Computed values

At the HSE06 hybrid DFT level, orthorhombic Cd5Hg2S6Se in #44 (uniaxial strain ∥ [100]: +2%, transverse dimensions constant) (remark: without LO-TO splitting) shows a highest-frequency Γ mode without LO–TO splitting of 282 1/cm.

At the r2SCAN meta-GGA level, hexagonal CsRbS in #194 shows an E_form of -1.19 eV atom⁻¹.

At the DFT-LDA level, cubic caesium auride oxide in #221 shows a G_H of 6.32 GPa, an E_Hill of 17.17 GPa, an elastic constant C11 of 29.72 GPa, an elastic constant C12 of 15.39 GPa, an elastic constant C44 of 5.82 GPa and a Poisson's ratio (Hill) of 0.358.

At the HSE06+D3 level, monoclinic SnCl3 in #12 shows a lowest zone-center optical phonon frequency (negative if imaginary) of 18.13 1/cm.

According to HSE06 hybrid DFT, HfZrRu2Sn2 in P-4m2 has an atomic volume of 21.0 Å³ per atom.

According to DFT (PBEsol), monoclinic Cs2Au2Zn2Te3Se in #8 has a static dielectric constant κ of 12.0.

At the vdW-DF2 level, NbRh2Zn in P4/mmm (remark: without LO-TO splitting) shows a highest-frequency Γ mode without LO–TO splitting of 198 1/cm.

At the r2SCAN+rVV10 level, monoclinic Mo4SeTe7 in #8 shows an E_form of -0.35 eV atom⁻¹.